DFT results

Task: estimate the r2SCAN+rVV10 with HSE06 band edges result for Rh(111) on LaInO3(100).
Answer: barrier height ΦBn 1.85 eV

Task: estimate the hybrid DFT (HSE06) result for P-4m2 AlInP2(100) [zincblende (110)] with a F-43m GaP(110) overlayer (remark: not checked against measurements).
Answer: barrier height for holes going from the film to the substrate 0.07 eV and barrier height for electrons going from the substrate to the film 0.10 eV

Q: What does r2SCAN+rVV10 with HSE06 band edges give for I4/mmm Hf3Te2(001) on I-42d CuGaS2(101) (remark: this method failed a lab check: a barrier's change between two metals on one substrate)?
A: The barrier height ΦBn is 0.75 eV and the barrier height ΦBp is 1.44 eV.

Q: What does r2SCAN+rVV10 give for P63/mmc Cd(0001) on Cmcm AgCuS(001) (remark: this method failed a lab check: work of separation)?
A: The work of separation (WoS) is 1.15 J/m^2.